Crystal, Symmetry, Theory, ΔH_mix relative to KCdFCl2 (P21/m) and KCdFBr2 (P21/m) [meV/atom]
Br3Cd2ClF2K2, "Pm, #6", HSE06 hybrid DFT, 1.673
BrCdClFK, "Pm, #6", DFT (PBEsol), 2.034